O-Ru(EtCp)*-modified a-HfO2 (6.7 OH per square nanometre), the chemisorbed product of O-H* + Ru(EtCp)(dmpd) → O-Ru(EtCp)* + Hdmpd, reaction Ru(EtCp)* + H2 → RuH* + EtCpH, cell footprint 1.19 nm², gas pressure set to 10 Pa | transition-state theory on rev-vdW-DF2//r2SCAN+rVV10 (remark: not checked against measurements; from a constrained structure, not a true saddle; one patch of a glass that a learned potential made; the reference surface relaxed to a lower form; with estimated vibrations) | Arrhenius activation energy E_a with the adsorbed state as initial state, T = 250 °C: 0.63 eV | decadic logarithm of the rate coefficient in s⁻¹ for reaction out of the adsorbed state at 250 °C: 6.8 | log10 of the fraction of impinging molecules that react at 250 °C: -25.6
Si(100)-(2×1):NH2,H (one pair per dimer, NH2 confined to one side of the dimer row), reaction N-H* + Hf(MeCp)2Me(OMe) → N-Hf(MeCp)2(OMe)* + CH4 (Hf(MeCp)2Me(OMe) = methoxo(methyl)bis(methylcyclopentadienyl)hafnium), cell footprint 1.18 nm², gas pressure set to 10 Pa | transition-state theory on ωB97M-V//r2SCAN+rVV10 (remark: r2SCAN+rVV10 missed its lab check on sticking probabilities) | decadic logarithm of the reverse reaction rate constant, k in s⁻¹, at 250 °C: -8.9 | log10 of the fraction of impinging molecules that react at 250 °C: -10.9
clean TiN(100) surface, reaction Mo(CO)6 → Mo(CO)5* + CO* at a full inhibitor layer of butyltrihydroxysilane (bound by Si(nBu)(OH)3 → SiC4H11O3* + ½ H2; 5.6 per nm²), less one molecule per cell,, supercell area of 1.78 nm² | rev-vdW-DF2//r2SCAN+rVV10 (remark: not checked against measurements; a surface atom is drawn up, over an unknown barrier; from a constrained structure, not a true saddle; its electronic state is in doubt) | transition-state level, with the zero of energy at the separated reactants: 6.12 eV | surface reaction barrier starting from the adsorbed state: 6.62 eV | increase in TS energy caused by the inhibitor, relative to the uninhibited surface, each at its best site: 6.69 eV
amorphous TiO2 with 4.1 OH per nm², carrying the product of O-H* + Mo(PhEt)2 → O-Mo(PhEt)(PhEt·H)*, reaction Mo(PhEt)(PhEt·H)* + H2 → Mo(PhEt·H)(H2)* + PhEt (with the co-reactant's H-H bond parted), 1.46 nm² cell | r2SCAN+rVV10 (remark: not checked against measurements; one patch of a glass that a learned potential made; the precursor's own reaction is doubtful) | reaction energy including product desorption, relative to the separated reactants: 0.97 eV
uncovered cubic TaN(100) in a distorted form, (cyclopentadienyl)trimethoxohafnium adsorbed, supercell area of 1.54 nm² | transition-state theory on r2SCAN+rVV10 (remark: not checked against measurements; a structure isn't fully relaxed; the ideal slab's distortion is peculiar to this cell) | E_a(molecular desorption, 250 °C) in the Arrhenius rate law: 4.47 eV | log10 of the attempt frequency for molecular desorption in s⁻¹ at 250 °C: 23.6 | log10 k_des (k_des in s⁻¹) for desorption of the intact molecule at 150 °C: -29.7 | log10 k_des (k_des in s⁻¹) for desorption of the intact molecule at 250 °C: -19.5 | log10 k_des (k_des in s⁻¹) for desorption of the intact molecule at 350 °C: -12.6 | log10 k_des (k_des in s⁻¹) for desorption of the intact molecule at 450 °C: -7.6
clean Pt(111) surface, reaction C4H7O* + H2 → butanal + H* at a full inhibitor layer of butanal (bound by butanal → C4H7O* + ½ H2; 5.4 per nm²), cell footprint 1.67 nm², gas pressure set to 10 Pa | transition-state theory on r2SCAN+rVV10 (remark: this method missed its lab check on layers' densities and losses; a barrierless path may exist; a higher saddle may lie on the way; an unconfirmed saddle; the loss may only thin the layer) | base-10 logarithm of the per-site net rate in s⁻¹ at 150 °C, assuming no competing reactions: -3.1 | base-10 logarithm of the per-site net rate in s⁻¹ at 250 °C, assuming no competing reactions: -2.0 | base-10 logarithm of the per-site net rate in s⁻¹ at 350 °C, assuming no competing reactions: -1.3 | base-10 logarithm of the per-site net rate in s⁻¹ at 450 °C, assuming no competing reactions: -0.7
amorphous Si3N4 with 4.3 NH2 and 4.3 NH per 100 Å² of surface, reaction N-H* + Ru(EtCp)2 → N-Ru(EtCp)* + EtCpH (Ru(EtCp)2 = bis(ethylcyclopentadienyl)ruthenium) at a full inhibitor layer of (3-aminopropyl)triethoxysilane (bound by APTES → SiC9H22NO3* + H*; 1.7 per nm²), less one molecule per cell,, supercell area of 1.16 nm² | HSE06-D3(BJ)//r2SCAN+rVV10 (remark: not checked against measurements; an unconfirmed saddle; its edge-sharing tetrahedra may be unusually reactive; one patch of a glass that a learned potential made; the slab has a lower form) | transition-state level, with the zero of energy at the separated reactants: 1.52 eV | surface reaction barrier starting from the adsorbed state: 2.77 eV | increase in TS energy caused by the inhibitor, relative to the uninhibited surface, each at its best site: -0.16 eV
Cu2O(100) with 5.6 bridging OH per nm² (a model of copper's native oxide), carrying the product of O-H* + Ru(acac)2(CO)2 → O-Ru(acac)(CO)2* + Hacac, reaction Ru(acac)(CO)2* + H2 → RuH(CO)2* + Hacac, 1.43 nm² cell | rev-vdW-DF2//r2SCAN+rVV10 (remark: not checked against measurements; a lower path may exist; the precursor's own reaction is doubtful; the reference surface relaxed to a lower form; the surface rearranged as it relaxed) | surface reaction barrier starting from the adsorbed state: 1.33 eV | transition-state level, with the zero of energy at the separated reactants: 0.80 eV